DFT results

[r2SCAN] ScNi3Si2 in Pmmn: bulk modulus B = 169 GPa
[r²SCAN+rVV10] La4Ge2I3 in P-3m1, trigonal: bulk modulus B = 31 GPa
[r2SCAN] CuInSeS in Cc: bulk modulus B = 67 GPa
[PBEsol] YCoAl2 in Cmcm, orthorhombic: bulk modulus B = 95 GPa
[r2SCAN] FeCoNi3 in Cmcm, orthorhombic: bulk modulus B = 212 GPa
[r2SCAN] Ba2Ta2O7 in Cmcm, orthorhombic: bulk modulus B = 109 GPa
[r²SCAN+rVV10] Pd4AuIn3 in P4/mmm, tetragonal: bulk modulus B = 152 GPa
[r2SCAN] Y2TiNi3 in R-3m, rhombohedral: bulk modulus B = 108 GPa
[r2SCAN] NaMoO3 in Pm-3m, cubic: bulk modulus B = 214 GPa
[r2SCAN] Ba3Pt4In4 in I-43m: bulk modulus B = 65 GPa
[r2SCAN] Sr9Pb3O2 in P-3m1: bulk modulus B = 36 GPa
[r2SCAN] Y4Zr3O12 in P-1: bulk modulus B = 171 GPa